{"compound": "Be2MgTe3", "space_group": "Cc, No. 9", "method": "diffusion Monte Carlo on cohesion (with LDA's fixed nodes)", "diffusion Monte Carlo cohesive energy [eV per atom]": 3.261}
{"compound": "F2K3NaO6P2", "space_group": "P-3m1, No. 164", "method": "diffusion Monte Carlo on cohesion (with LDA's fixed nodes)", "diffusion Monte Carlo cohesive energy [eV per atom]": 4.67}
{"compound": "LiMgO4Sb", "space_group": "Imma, No. 74", "method": "diffusion Monte Carlo on cohesion (with LDA's fixed nodes)", "diffusion Monte Carlo cohesive energy [eV per atom]": 4.64}
{"compound": "Mg2N3P", "space_group": "Cmc21, No. 36", "method": "diffusion Monte Carlo on cohesion (with LDA's fixed nodes)", "diffusion Monte Carlo cohesive energy [eV per atom]": 4.62}
{"compound": "Ca2P2Sr", "space_group": "P-3m1, No. 164", "method": "diffusion Monte Carlo on cohesion (with LDA's fixed nodes)", "diffusion Monte Carlo cohesive energy [eV per atom]": 3.72}
{"compound": "Li2Ca4Si4O13", "space_group": "P-1", "method": "diffusion Monte Carlo on cohesion (with LDA's fixed nodes)", "diffusion Monte Carlo cohesive energy [eV per atom]": 5.95}
{"compound": "matlockite-type BaBrF", "space_group": "P4/nmm", "method": "diffusion Monte Carlo on cohesion (with LDA's fixed nodes)", "diffusion Monte Carlo cohesive energy [eV per atom]": 4.88}
{"compound": "BClMg2N2", "space_group": "C2/c, No. 15", "method": "diffusion Monte Carlo on cohesion (with LDA's fixed nodes)", "diffusion Monte Carlo cohesive energy [eV per atom]": 4.77}
{"compound": "BMgO4Sc", "space_group": "Pmc21, No. 26", "method": "diffusion Monte Carlo on cohesion (with LDA's fixed nodes)", "diffusion Monte Carlo cohesive energy [eV per atom]": 6.45}
{"compound": "α-alumina", "lab value": "cohesive energy = 3052 kJ/mol (α, 0 K, from formation enthalpies)", "method": "diffusion Monte Carlo on cohesion (with LDA's fixed nodes)", "diffusion Monte Carlo cohesive energy [eV per atom]": 6.46}
{"compound": "Al8As7Sb", "space_group": "F-43m, No. 216", "method": "diffusion Monte Carlo on cohesion (with LDA's fixed nodes)", "diffusion Monte Carlo cohesive energy [eV per atom]": 3.75}
{"compound": "BaAlSi5O2N7", "space_group": "P1", "method": "diffusion Monte Carlo on cohesion (with LDA's fixed nodes)", "diffusion Monte Carlo cohesive energy [eV per atom]": 6.10}
{"compound": "AsF9OS", "space_group": "Pnma, No. 62", "method": "diffusion Monte Carlo on cohesion (with LDA's fixed nodes)", "diffusion Monte Carlo cohesive energy [eV per atom]": 3.36}
{"compound": "BYF (BaY2F8)", "space_group": "I222, No. 23", "method": "diffusion Monte Carlo on cohesion (with LDA's fixed nodes)", "diffusion Monte Carlo cohesive energy [eV per atom]": 5.98}
{"compound": "PbSiO4", "space_group": "I-4", "method": "diffusion Monte Carlo on cohesion (with LDA's fixed nodes)", "diffusion Monte Carlo cohesive energy [eV per atom]": 5.00}
{"compound": "CaMgP2Sr", "space_group": "Cmc21, No. 36", "method": "diffusion Monte Carlo on cohesion (with LDA's fixed nodes)", "diffusion Monte Carlo cohesive energy [eV per atom]": 3.567}
{"compound": "tristrontium aluminate (Sr3Al2O6)", "space_group": "C2/c, No. 15", "method": "diffusion Monte Carlo on cohesion (with LDA's fixed nodes)", "diffusion Monte Carlo cohesive energy [eV per atom]": 5.79}
{"compound": "CsLiMgS2", "space_group": "I-4m2", "method": "diffusion Monte Carlo on cohesion (with LDA's fixed nodes)", "diffusion Monte Carlo cohesive energy [eV per atom]": 3.62}
{"compound": "As2BaP", "space_group": "C2, No. 5", "method": "diffusion Monte Carlo on cohesion (with LDA's fixed nodes)", "diffusion Monte Carlo cohesive energy [eV per atom]": 3.48}
{"compound": "MgSiAsP", "space_group": "I212121", "method": "diffusion Monte Carlo on cohesion (with LDA's fixed nodes)", "diffusion Monte Carlo cohesive energy [eV per atom]": 3.58}
{"compound": "Li2Se3Si", "space_group": "Cmc21, No. 36", "method": "diffusion Monte Carlo on cohesion (with LDA's fixed nodes)", "diffusion Monte Carlo cohesive energy [eV per atom]": 3.65}
{"compound": "Al2N4Sr3", "space_group": "Pnna, No. 52", "method": "diffusion Monte Carlo on cohesion (with LDA's fixed nodes)", "diffusion Monte Carlo cohesive energy [eV per atom]": 4.68}
{"compound": "Be4Te3Se", "space_group": "I-42m", "method": "diffusion Monte Carlo on cohesion (with LDA's fixed nodes)", "diffusion Monte Carlo cohesive energy [eV per atom]": 3.55}
{"compound": "NaBeAsO4", "space_group": "I-4", "method": "diffusion Monte Carlo on cohesion (with LDA's fixed nodes)", "diffusion Monte Carlo cohesive energy [eV per atom]": 4.80}